Calculated properties

At the r2SCAN meta-GGA level, Sc2HfZr in R3m shows a Sc 3d contribution to N(E_F) in states per eV per Sc atom of 0.77, a Hf 5d contribution to N(E_F) in states per eV per Hf atom of 0.98 and a Zr 4d contribution to N(E_F) in states per eV per Zr atom of 1.34.

According to r2SCAN meta-GGA, Cu2Au4Ga in I4/mmm has a Cu 3d contribution to N(E_F) in states per eV per Cu atom of 0.14, an Au 5d contribution to N(E_F) in states per eV per Au atom of 0.097, a Ga 4s contribution to N(E_F) in states per eV per Ga atom of 0.078 and a Ga 4p contribution to N(E_F) in states per eV per Ga atom of 0.53.